Formula, Space group, Method, Enthalpy of formation [eV per atom]
tetragonal RhSbO4, I4_1md, r²SCAN+rVV10, -1.36